DFT results

crystal & case & theory & remark & distance from Rh to its nearest atom [Å] \\
\hline
Rh interstitial in a-SrTiO3 & charge +3 e, most stable site in each amorphous cell, cell-averaged & r²SCAN & this method missed its lab check; a learned potential made the glass & 1.96 \\